Simulation summary

As1 B1, Ge_B defect in a sheet, 1 in 16
functional: DFT-PBEsol
remark: doubtful
EA: 4.9 eV

Al2 As2 Ga1 P1(100) slab (Imm2), 8.0 Å film
functional: RPBE+D3
EA: 4.0 eV

Hg2 S4 Se1 Zn3(11-20) slab (R3m), 4.0 Å film
functional: DFT-PBEsol
EA: 3.8 eV

Sb4 Se1 Te5 (P2/m), 2D sheet, 1 layer
functional: PBE+D3(BJ)
EA: 4.2 eV

Ag1 Bi1 S1(010) slab (Pnma), 6.6 Å film
functional: HSEsol
EA: 4.2 eV

In3AlGa2Se6, sheet
functional: DFT-HSE06
remark: doubtful
EA: 4.0 eV

LiI (Fm-3m), (001) surface, 5.9 Å film
functional: HSE06@PBE
EA: 1.6 eV
experiment: LiI (Fm-3m): electron affinity 1.4 eV

rock salt ZnO(001) slab (Fm-3m), 4.3 Å film
functional: HSE06@PBE
EA: 4.2 eV
experiment: ZnO (P63mc): electron affinity 4.5 eV